{"compound": "SnGe5P6", "space_group": "Cm", "system": "at 6 GPa", "method": "SCAN+rVV10", "electronic density of states near the Fermi level (within about 0.4 eV) [states/eV per atom]": 0.091}
{"compound": "BaScO3", "space_group": "Pm-3m", "method": "r2SCAN", "volume per atom [Å³ per atom]": 14.6}
{"compound": "V2CdCl6", "space_group": "C2/m", "method": "r2SCAN+D3(BJ)", "remark": "not the ground state", "net magnetization [Bohr magnetons per atom]": 0.67}
{"compound": "ilmenite-type lithium niobate", "space_group": "R-3", "method": "TPSSh", "computed E_gap [eV]": 5.08, "measured": "LiNbO3 (R3c): optical gap 3.81 eV (powder, direct allowed Tauc fit, UV-Visible Tauc plot)"}